DFT results

(101) face of α-cristobalite (SiO2) bearing 4.9 single silanols (≡Si–OH) per square nanometre, reaction Al-O-H* + AlMe3 → Al-O-AlMe2* + CH4 (next cycle's ligand exchange; following O-H* + AlMe3 → O-AlMe2* + CH4 and then O-AlMe2* + H2O → O-AlMe(OH)* + CH4 and then O-AlMe(OH)* + H2O → O-Al(OH)2* + CH4; the grafted Al is bonded to one O and one OH of the surface), simulation cell of area 1.63 nm² | r2SCAN+rVV10 (remark: the reference surface relaxed to a lower form; the starting fragment isn't quite the equation's) | final length of the Al-O bond formed in the reaction 1.78 angstrom